Crystal; Space group; System; Theory; Minimum plasma energy over polarizations [eV]; Intermediate-to-maximum principal plasma frequency ratio; Reflectivity at 633 nm [%]; −Re(ε)/Im(ε) at a wavelength of 633 nm; Lightness L*; a* (redness/greenness)
La5Sn2Bi2; Cmce; wavelength: 633, thickness: 10; DFT-PBEsol; 1.47; 0.90; 44; 0.00; 73; -2
Ag3ZnIn; P213; wavelength: 633, thickness: 10; DFT-PBEsol; 3.67; 1; 77; 0.87; 90; 0.00